Computed values

Si dangling bond with one Ge and two O back-bonds close to the interface between a SiO2 overlayer and Ge(001), 1.1 Å into the amorphous SiO2 from interface 2, total charge 0, reaction: Si• + H2 → Si-H + H
functional: r2SCAN
remark: one path at one site in one model; the bonds that change differ from those named; the released atom ends up bonded, not free; an end point may not be fully relaxed; the same calculation in HSE06 missed its lab check
ETS relative to neutral DB + H2(g): 1.01 eV
energy of the reaction-path end point relative to the neutral dangling bond and H2 at infinite separation: -0.39 eV